{"formula": "Br3 Cd2 Cl7 Tl6", "sg": "Pm, no. 6", "xc": "r²SCAN+rVV10", "ρ [g/cc]": 6.27, "E_hull (compound itself excluded from the hull) [meV atom⁻¹]": 32, "cohesive energy per atom [eV/atom]": 2.88}